LAK on r²SCAN geometries gives an O atom (bonded to 2 In, 1 Ga and 1 Zn; 3.02 Å from the defect) at an O vacancy (charge +2; the missing O was bonded to 1 In, 2 Ga and 1 Zn; nearest metals In at 2.3 Å, Zn at 2.3 Å, Ga at 2.4 Å, Ga at 2.7 Å and Ga at 2.9 Å) in amorphous-phase InGaZnO$_4$ (remark: such values missed their lab check; a learned potential made the glass; includes a lasting rearrangement of the glass) a quadrupole coupling C_Q of ¹⁷O of -1.82 MHz.

HSE06 on r²SCAN+rVV10 geometries predicts that beryllium-doped tetragonal ZrO$_2$ (space group P42/nmc) with Be on 9.38% of its cation sites and compensating vacancies on 4.69% of its O sites (zero external stress, random alloy modelled by one Zr$_{29}$Be$_3$O$_{61}$ SQS) (remark: not checked against measurements; a more distorted form of the stress-free polar phase is lower; the tetragonal cell is distorted, and is tetragonal only on average) has a highest filled level relative to the polar Pca21 phase's (aligned at the anions) of -0.10 eV and a lowest empty level relative to the polar Pca21 phase's (aligned at the anions) of 0.16 eV.

PBEsol gives hexagonal wurtzite AlN having Zn on 18.8% of its cation sites and compensating vacancies on 6.25% of its N sites (cell and ions relaxed to zero stress, one Al$_{39}$Zn$_9$N$_{45}$ SQS cell, single ferroelectric domain) (remark: the same calculation in r2SCAN+rVV10 missed its lab check) a piezoelectric constant d33 of 7.1 pm/V, a piezoelectric constant d31 of -2.9 pm/V, a piezoelectric constant d15 of -3.7 pm/V and a piezoelectric constant d33,f of a clamped film (along c) of 5.09 pm/V.

r²SCAN+rVV10//rev-vdW-DF2 gives AlB2-type ZrB$_2$ (space group P6/mmm) (remark: not checked against measurements) a harmonic enthalpy of formation at 298 K of -1.098 eV/atom.

r²SCAN+rVV10 predicts that S on Se's site in free-standing monolayer 1T-PtSe2 has a most stable charge with Fermi level in mid gap of 0.00 e.

transition-state theory on HSE06-D3(BJ)//r²SCAN+rVV10 predicts that the reaction N-H* + GeH4 → N-GeH3* + H2 on amorphous Si$_3$N$_4$ film surface with NH$_2$ and NH site densities of 4.3 and 4.3 nm⁻², respectively (surface cell area 1.16 nm², p = 10 Pa) (remark: not checked against measurements; its edge-sharing tetrahedra may be unusually reactive; one patch of a glass that a learned potential made; the slab has a lower form) has a log10 of the rate constant of desorption of the gaseous product in s⁻¹ (250 °C) of 12.7.

LAK on r²SCAN geometries gives an In atom (bonded to 5 O; 2.52 Å from the defect) at interstitial H (charge +1; as a hydroxyl; nearest metals In at 2.5 Å, In at 2.7 Å, In at 2.7 Å, Zn at 2.8 Å and Zn at 2.9 Å) in amorphous In-Zn oxide (In:Zn = 1:1) (remark: such values missed their lab check, which had only other elements; a learned potential made the glass; includes a lasting rearrangement of the glass) a quadrupole coupling C_Q of ¹¹⁵In of 137 MHz.

LDA predicts that antipolar o-HfO$_2$ (Pbca) with 3.12% Ba cation substitution compensated by 1.56% vacancies on the O sublattice (epitaxially strained to the (001) plane of the polar phase at -2% biaxial strain, in its own lowest-energy orientation, single Hf$_{31}$BaO$_{63}$ SQS) (remark: not checked against measurements) has a shortest edge of the pseudocubic cell of 4.879 Å, a middle edge of the pseudocubic cell of 5.098 Å and a longest edge of the pseudocubic cell of 5.206 Å.

r2SCAN gives an O atom (bonded to 3 In and 1 Ga; 2.64 Å from the defect) at an O vacancy (charge +2; the missing O was bonded to 1 In and 2 Ga; nearest metals Ga at 2.1 Å, In at 2.3 Å, Ga at 2.8 Å, In at 3.4 Å and Ga at 3.4 Å) in non-crystalline In-Ga oxide of metal composition In:Ga = 3:1 (remark: not checked against measurements; a learned potential made the glass; includes a lasting rearrangement of the glass; without the cell's charged background, about 0.2 eV higher per unit of positive charge; with the core hole its sign may differ) an initial-state O 1s binding-energy shift (relative to its element's mean in the defect-free film) of 0.54 eV and an initial-state O 1s binding-energy shift (relative to the same atom without the defect) of 0.35 eV.

ωB97M(2) with measured sublimation enthalpies predicts that the reaction MoBr4(g) + 2 H2O(g) → Mo(s) + O2(g) + 4 HBr(g) (remark: the same calculation in ωB97M-V missed its lab check) has a reaction enthalpy at 298 K of 5.07 eV.

PBEsol ΔSCF on r²SCAN+rVV10 geometries gives a C atom (in C2H8NSi; bonded to 3 H and C) of the adsorbed product of the step O-SiH2(NEt2)* → O-SiH2(NHEt)* + CH2=CH2 (earlier: SiH2(NEt2)2 binds at O-H and loses NEt2 as HNEt2) on α-cristobalite SiO2(101) with 4.9 single silanols per nm² (coverage 0.61 per nm²) (remark: not checked against measurements; the product may have lower forms) a core-level C 1s binding-energy shift (relative to C bonded to 3 H and C in gaseous SiH2(NEt2)2) of 0.24 eV.

HSE06 (relaxed in HSE06) gives oxygen interstitial defect in amorphous In-Ga-Zn oxide of metal composition In:Ga:Zn = 1:4:1 (at a site where it rests at charge 0 as a peroxide ion, with O bonded to Ga at 1.85 Å, and O bonded to Ga at 1.87 Å, Ga at 2.26 Å) (remark: a learned potential made the glass; not checked against measurements, and a related check on crystals missed; one site in one model; includes a lasting rearrangement of the glass) a transition level above valence band (0/-2) of 1.46 eV.